Simulation summary

1. RuAl<sub>6</sub> (Cmcm): r2SCAN % change in a per 1% change in cell volume 0.28, percent change in lattice parameter b per 1% change in volume 0.33, % change in c per 1% change in cell volume 0.39
2. Cd<sub>3</sub>O<sub>2</sub>S (Cc): r2SCAN % change in a per 1% change in cell volume 0.36, percent change in lattice parameter b per 1% change in volume 0.27, % change in c per 1% change in cell volume 0.40
3. SrSbF5 (Pbcm): r2SCAN % change in a per 1% change in cell volume 0.34, percent change in lattice parameter b per 1% change in volume 0.41, % change in c per 1% change in cell volume 0.26
4. Ba<sub>2</sub>ZnGe<sub>2</sub>O<sub>7</sub> (P-42<sub>1</sub>m): r2SCAN % change in a per 1% change in cell volume 0.32, % change in c per 1% change in cell volume 0.37
5. CoPd<sub>7</sub> (I4/mmm): r2SCAN % change in a per 1% change in cell volume 0.34, % change in c per 1% change in cell volume 0.33
6. D024 ZrPd<sub>3</sub>: r2SCAN % change in a per 1% change in cell volume 0.33, % change in c per 1% change in cell volume 0.34
7. Sn<sub>2</sub>(PO<sub>4</sub>)Cl (Ama2): r2SCAN % change in a per 1% change in cell volume 0.62, percent change in lattice parameter b per 1% change in volume 0.09, % change in c per 1% change in cell volume 0.29
8. Nd<sub>3</sub>MnGaS<sub>7</sub> (P6<sub>3</sub>): r2SCAN % change in a per 1% change in cell volume 0.25, % change in c per 1% change in cell volume 0.50